DFT results

- planar-constrained hexagonal h-Al0.75Sc0.25N doped with Hf on 6.25% of cation sites and charge-balanced by 2.08% cation vacancies, ε_xx = ε_yy = +1% referred to the wurtzite phase's (0001) plane, one SQS realization, Al32Sc12Hf3N48: r²SCAN+rVV10 volume per cation site 21.05 Å3, ratio of lattice constants c/a 1.345, average biaxial film stress σ_f (compressive negative) -15.6 GPa
- polar orthorhombic (Pca21) Hf0.5Zr0.5O2, (101) epitaxial film, biaxial strain of 0%, alloy modelled by one Hf16Zr16O64 SQS, spatially uniform switching by oxygen transit through the metal planes, via Pbcm: r²SCAN+rVV10 volume per cation at the transition state 32.97 Å3, calculated bandgap energy (at the transition state) 4.66 eV
- wurtzite GaN with Sr on 25% of the cation sites and Si on 25% of the cation sites, stress-free, one quasi-random Ga24Sr12Si12N48 cell: r²SCAN+rVV10 volume per cation site 25.44 Å3, ratio of lattice constants c/a 1.576, mean dimensionless internal parameter, u 0.3849
- polar o-ZrO2 with 6.25% of the cations replaced by Sn, (111) film, biaxial strain ε = -2%, one quasi-random cation arrangement in a Zr30Sn2O64 cell: r²SCAN+rVV10 volume per cation site 33.07 Å3, avg. polar displacement of anions vs. ideal fluorite lattice sites 0.302 Å, average biaxial film stress σ_f (compressive negative) -8.3 GPa